Calculated properties

Calculations on Mo(CO)6 adsorbed on Mo(110) already carrying 9.1 CO adsorbates per square nanometre (1.75 nm² of surface per periodic cell) with rev-vdW-DF2 yield a total net Bader charge summed over the adsorbate atoms of -2.40 e, an adsorption-induced work function change of -0.28 eV and a largest harmonic frequency of the adsorbed species of 2064 cm^-1.
With r2SCAN+rVV10, we obtain for hexafluoroacetylacetone (enol) adsorbed on bare monoclinic HfO2(-111) (associative (non-dissociative) adsorption at 0.76 nm⁻²) (remark: at best metastable, as a reacted form is lower in r2SCAN+rVV10) a q_ads (Bader, net) of -0.24 e and an adsorbate-induced shift of the vacuum level of -0.05 eV.
Calculations on SiCl2 adsorbed on Rh(111) already carrying 7.9 CO adsorbates per square nanometre (1.01 nm² of surface per periodic cell) with rev-vdW-DF2 yield a total net Bader charge summed over the adsorbate atoms of 0.66 e, an adsorption-induced work function change of -0.51 eV and a largest harmonic frequency of the adsorbed species of 588 cm^-1.
Calculations on Ru(0001) with adsorbed CCHO with rev-vdW-DF2 yield a total net Bader charge summed over the adsorbate atoms of -0.89 e, a work function shift on adsorption at 1 adsorbate per 1.02 nm² of -0.05 eV and a largest harmonic frequency of the adsorbed species of 2996 cm^-1.
Calculations on Ti(NH)F on the mixed nitrogen/titanium-terminated TiN (100) surface with rev-vdW-DF2 yield a total net Bader charge summed over the adsorbate atoms of -0.39 e, a work function shift on adsorption at 1 adsorbate per 1.07 nm² of 0.38 eV and a largest harmonic frequency of the adsorbed species of 3435 cm^-1.
Calculations on XeF2 on Si(100)-(2×1) with each dimer atom capped by a single Cl (associative (non-dissociative) adsorption at 0.85 nm⁻²) with r2SCAN+rVV10 (remark: at best metastable, as a reacted form is lower in r2SCAN+rVV10) yield a q_ads (Bader, net) of -0.03 e and an adsorbate-induced shift of the vacuum level of -0.09 eV.
Calculations on 1,2,4-triazole adsorbed on dried amorphous SiO2, with strained, exposed Si and 1.4 free OH per nm² (associative (non-dissociative) adsorption at 0.69 nm⁻²) with r2SCAN+rVV10 (remark: one small patch, and a learned potential made the glass; the surface is metastable, as it has a lower form) yield a q_ads (Bader, net) of 0.06 e and an adsorbate-induced shift of the vacuum level of -1.19 eV.
Calculations on SH adsorbed on hydroxylated α-Al2O3(0001), with 15.3 bridging OH per nm² (coverage 0.73 per nm², intact) with r2SCAN+rVV10 yield a q_ads (Bader, net) of -0.13 e, an adsorbate-induced shift of the vacuum level of 0.39 eV and an absolute value of the Hirshfeld magnetic moment on the adsorbate of 0.78 Bohr magnetons.
With rev-vdW-DF2, we obtain for H2 adsorbed on Si-terminated tetragonal MoSi2(112) precovered with 3.2 CH per nm² (1.24 nm² of surface per periodic cell) a total net Bader charge summed over the adsorbate atoms of -0.01 e, an adsorption-induced work function change of 0.00 eV and a largest harmonic frequency of the adsorbed species of 4248 cm^-1.
Calculations on atomic fluorine adsorbed on iridium (111) with iodine preadsorbed at 2.9 atoms/nm² (1.03 nm² of surface per periodic cell) with rev-vdW-DF2 yield a total net Bader charge summed over the adsorbate atoms of -0.63 e, an adsorption-induced work function change of 0.21 eV and a largest harmonic frequency of the adsorbed species of 436 cm^-1.
Calculations on SiH2(NHtBu)2 adsorbed on Ge(100)-(2×1), with one H on each dimer atom (associative (non-dissociative) adsorption at 0.39 nm⁻²) with r2SCAN+rVV10 yield a q_ads (Bader, net) of 0.00 e and an adsorbate-induced shift of the vacuum level of -0.18 eV.
Calculations on O2 on θ-TaN(0001) with a full NH layer in place of the next N layer (associative (non-dissociative) adsorption at 1.12 nm⁻²) with r2SCAN+rVV10 (remark: the program warned about an electronic state; an idealized termination) yield a q_ads (Bader, net) of -0.28 e, a work function change upon adsorption of 0.94 eV and an absolute value of the Hirshfeld magnetic moment on the adsorbate of 1.68 Bohr magnetons.
With r2SCAN+rVV10, we obtain for WOCl4 adsorbed on bare Co(0001) (coverage 1.19 per nm², intact) (remark: partly dissociated, with a bond stretched by over 18%; at best metastable, as a reacted form is lower in r2SCAN+rVV10) a q_ads (Bader, net) of -1.18 e, a work function change upon adsorption of 0.46 eV and an absolute value of the Hirshfeld magnetic moment on the adsorbate of 0.25 Bohr magnetons.
With r2SCAN+rVV10, we obtain for SF4/hydroxylated m-ZrO2(-111), bridging OH density 4.5 nm⁻² (associative (non-dissociative) adsorption at 0.75 nm⁻²) (remark: at best metastable, as a reacted form is lower in r2SCAN+rVV10) a q_ads (Bader, net) of -0.09 e and an adsorbate-induced shift of the vacuum level of 0.00 eV.
Calculations on acetic acid adsorbed on bare β-Mo2N(001) (associative (non-dissociative) adsorption at 0.69 nm⁻²) with r2SCAN+rVV10 (remark: the surface is metastable, as it has a lower form) yield a q_ads (Bader, net) of -1.01 e and a work function change upon adsorption of -0.14 eV.
With r2SCAN+rVV10, we obtain for pyridine adsorbed on bare C54-TiSi2(001) (coverage 0.64 per nm², intact) (remark: the thin slab distorts; the surface is metastable, as it has a lower form) a q_ads (Bader, net) of -1.45 e and a work function change upon adsorption of -0.29 eV.